Computed values

Measurements on Ir (fcc, Fm-3m) find a work function of 5.27 eV. optB88-vdW//rev-vdW-DF2 predicts that the (211) surface of Ir (Fm-3m) (remark: not checked against measurements) has an electron work function of 5.53 eV.
HSE06 on r2SCAN geometries gives an O atom (of a hydroxyl; neighbours Zn at 1.99 Å (which has 5 O), Zn at 2.00 Å (5 O), Ga at 2.21 Å (5 O); H at 0.989 Å; 0.99 Å from the defect) at interstitial H (charge -1; as a hydroxyl; nearest metals Zn at 2.4 Å, Zn at 2.4 Å, Zn at 2.6 Å, Ga at 2.7 Å and Ga at 2.8 Å) in amorphous mixed oxide of indium, gallium and zinc in the atomic proportions 1:3:6 (remark: such values missed their lab check; a learned potential made the glass; metals trap two of the electrons, and in HSE06 such forms are almost never as stable as charge +1; includes a lasting rearrangement of the glass; the sign means little, as η is near 1) a ¹⁷O C_Q of -4.19 MHz and a quadrupole asymmetry parameter η of 0.94.
binary-encounter-Bethe (BEB) theory on Hartree-Fock orbitals with an ωB97M-V threshold predicts that gaseous MoF4(OH) (name: tetrafluoro(hydroxo)molybdenum) (remark: not checked against measurements; Hartree-Fock's electronic state may differ from DFT's) has a total ionization cross section at an incident electron energy of 12 eV of 0.0584 Å², a total ionization cross section at an incident electron energy of 15 eV of 0.159 Å², a total ionization cross section at an incident electron energy of 20 eV of 0.770 Å², a total ionization cross section at an incident electron energy of 30 eV of 3.38 Å², a total ionization cross section at an incident electron energy of 50 eV of 6.38 Å² and a total ionization cross section at an incident electron energy of 70 eV of 7.77 Å².
DFT-PBEsol gives Rh divacancy in Rh (Fm-3m) (remark: the same calculation in r2SCAN missed its lab check on diffusion in compounds, but not in pure metals) a defect formation energy of 4.06 eV.
PBEsol ΔSCF on r2SCAN+rVV10 geometries gives an N atom (in a molecule with no bond to the surface; bonded to 2 C and Si; accepting an H bond from O) of intact adsorbed trimethyl(pyrrolidino)silane on α-cristobalite SiO2(101) with 4.9 single silanols per nm² (coverage 0.61 per nm²) (remark: its lab check passed, but had no case like this) a N 1s binding energy (referenced to the vacuum level of the adsorbate-free surface, calibrated to one measured line) of 404.25 eV.
PBE0-D3(BJ) on r2SCAN+rVV10 geometries gives the reaction Si-CH3 + HCl → Si-Cl + CH4 of one molecule with one Si-CH3 bond in organosilicate glass (SiCOH) with one methyl group to three Si (modelled as Si30C10O55H30) (at one 1.83 Å bond picked as typical, with the attacked Si bonded to 3 O and 1 C, and the leaving C to 3 H and 1 Si at angles of 109°, 111° and 112° to the bond) (remark: not checked against measurements; the glass is a bond-switching model) an energy of the pre-reaction complex relative to the gas-phase molecule and the bare glass of -0.23 eV.
r2SCAN on r2SCAN+rVV10 geometries predicts that a C atom (in C2F3O2; bonded to 2 O and C) of reacted CF3COOH (split into C2F3O2 (on Hf) and H (on O)) on amorphous HfO₂ with 6.7 OH groups/nm² (at a coverage of 0.84/nm²) (remark: one small patch, and a learned potential made the glass; other products may be lower) has a Bader atomic charge q(C) in the electronic ground state of 1.77 e.
r2SCAN-D4//PBE0-D3(BJ) gives the gas-phase reaction Al(N(CH3)2)2(iPr-amd) → AlH(N(CH3)2)(iPr-amd) + CH3NCH2 (iPr-amd: N,N'-diisopropylacetamidinate) (remark: the same calculation in ωB97M-V missed its lab check on main-group barriers) an activation enthalpy at 298 K (one step) of 202.5 kJ mol⁻¹.